Simulation summary

the gas-phase EI fragmentation pathway Nb(NH2)3 + e⁻ → [Nb(NH2)2]⁺ + NH2 + 2e⁻ was studied in r2SCAN-D4//ωB97X-D3(BJ) (remark: not checked against measurements), where its thermodynamic threshold energy at 0 K equals 10.04 eV.
A surface O atom (bonded to Si, and to C of the adsorbate; 1.8 Å below the adsorbate-free surface's top heavy atom) beside reacted CF2 (inserted into a surface Si-O bond) on dried amorphous SiO2, with strained, exposed Si and 1.4 free OH per nm² (coverage 0.69 per nm²) was studied in PBEsol ΔSCF on r2SCAN+rVV10 geometries (remark: its lab check passed, but had no case like this; one small patch, and a learned potential made the glass; the surface is metastable, as it has a lower form; other products may be lower), where its oxygen 1s ionisation energy referred to the adsorbate-free surface's vacuum level after calibration against a single measured line equals 538.81 eV and its O 1s binding energy shift relative to the substrate peak equals 0.63 eV.
rs-Al0.75Sc0.25N with 4.17 cation% Gd (unstressed, disorder represented by a single Al34Sc12Gd2N48 quasirandom cell) was studied in PBEsol (remark: not checked against measurements), where its unit-cell parameter a equals 4.223 Å.
Within vdW-DF2, CH3 adsorbate on a distorted, bare cubic TaN(100) slab (adsorbed as the whole molecule, 0.65 per square nanometre) (remark: the same calculation in r2SCAN+rVV10 missed its lab check; the thin slab distorts; the surface is metastable, as it has a lower form) is found to have an E_slab+ads − E_slab − E_ads,free of -2.36 eV.
Within ωB97X-D3(BJ), gaseous SiHF (name: fluorosilylene) is found to have an energy of zero-point vibrations of 0.232 eV.
Within PBEsol, the (212) twin boundary of MnP-structured NiSi (remark: not checked against measurements) is found to have a GBE (grain boundary energy) of 1.055 J/m².
A Hf atom occupying a Ge lattice site (HfGe) in tetragonal GeO2 (charge q = 0, n_def = 1×10²⁰ cm⁻³) was studied in r2SCAN + T-matrix and Boltzmann transport (remark: this method missed its lab check), where its average defect scattering rate of 1.5 THz phonons from the force-constant difference alone equals 0.24 ns⁻¹, its average defect scattering rate of 2 THz phonons from the force-constant difference alone equals 0.95 ns⁻¹, its average defect scattering rate of 3 THz phonons from the force-constant difference alone equals 82 ns⁻¹, its average defect scattering rate of 4 THz phonons from the force-constant difference alone equals 27 ns⁻¹, its average defect scattering rate of 6 THz phonons from the force-constant difference alone equals 50 ns⁻¹ and its average defect scattering rate of 8 THz phonons from the force-constant difference alone equals 56 ns⁻¹.
Within detailed balance with unit sticking on optB88-vdW//rev-vdW-DF2, adsorbed Zn atom on Mo(110) (remark: the same calculation in rev-vdW-DF2 missed its lab check on binding energies) is found to have a base-10 logarithm of the desorption rate constant in s⁻¹ at 200 °C of -1.3, a base-10 logarithm of the desorption rate constant in s⁻¹ at 300 °C of 1.3 and a base-10 logarithm of the desorption rate constant in s⁻¹ at 400 °C of 3.1.